Simulation summary

Compound & Space group & Theory & Direction-averaged hole mass from HSE06 [m₀] \\
\hline
BeMgTe$_2$ & I$\bar{4}$2d & HSE06 with spin-orbit coupling where it matters, averaged at 300 K, over all directions & 0.62 \\
Ca$_2$CdO$_4$Sr & Cmmm & HSE06 with spin-orbit coupling where it matters, averaged at 300 K, over all directions & 1.25 \\
arsenopyrite-type P$_2$Rh & P2$_1$/c & HSE06 with spin-orbit coupling where it matters, averaged at 300 K & 0.36 \\
olivine-type Al$_2$MgS$_4$ & - & HSE06 with spin-orbit coupling where it matters, averaged at 300 K, over all directions & 1.74 \\